DFT-HSE06 predicts that Cu on the Ge site (Cu_Ge) in zinc-blende Ge0.5Si0.5 (remark: this charge state isn't settled) has a Cu–Si nearest-neighbour bond length for charge +1 of 2.29 Å and a distance of the Cu atom from the lattice site, charge +1 of 0.14 Å.